First-principles data

transition-state theory on HSE06-D3(BJ)//r2SCAN+rVV10 (no better than guessing on published processes) gives the initial uptake of GeH4 with no inhibitor on (2×1)-reconstructed Si(100) with each dimer atom capped by a single Cl compared with amorphous SiO2 bearing 4.1 OH/nm² (precursor at 10 Pa) (remark: r2SCAN+rVV10 missed its lab check on sticking probabilities; first steps on ideal surfaces, not a film's selectivity; one patch of a glass that a learned potential made; the limits are for a further step that takes 1 s or no time; the reference surface relaxed to a lower form; the slab has a lower form; this approach missed its lab check on selectivity; uptake on Cl-terminated Si is rough) a decadic logarithm of the rate of uptake on Cl-terminated Si normalised to that on SiO2 (lower bound, 400 °C) of -4.3, a decadic logarithm of the rate of uptake on Cl-terminated Si normalised to that on SiO2 (lower bound, 500 °C) of -5.4, a decadic logarithm of the rate of uptake on Cl-terminated Si normalised to that on SiO2 (lower bound, 600 °C) of -6.2, an upper bound on log₁₀[r_uptake(Cl-terminated Si)/r_uptake(SiO2)] at T = 400 °C of 0.4, an upper bound on log₁₀[r_uptake(Cl-terminated Si)/r_uptake(SiO2)] at T = 500 °C of 0.5 and an upper bound on log₁₀[r_uptake(Cl-terminated Si)/r_uptake(SiO2)] at T = 600 °C of 0.5.